DFT results

crystal & system & theory & remark & quadrupole coupling C_Q of ¹⁷O [MHz] \\
\hline
reduced-density amorphous InGaZnO4 (ρ = 5.53 g cm⁻³) & O atom (bonded to 1 Ga and 2 Zn at 1.80 to 1.95 Å), pristine structure from quench run 5 & HSE06 on r²SCAN geometries & such values missed their lab check; a learned potential made the glass & 5.31 \\